- LaO8Ta2Y in P2: DFT (PBE) V/N 13.4 Å³/atom
- SiO2 (silica) in P6222, -0.8% biaxial strain in the (11-20) plane: DFT (PBE) conduction-band effective mass 0.52 m_0; vs measured: SiO2 (amorphous): electron mass = 0.5 m_e (film, tunnelling effective mass, thermally grown thin oxide, Fowler-Nordheim tunnelling)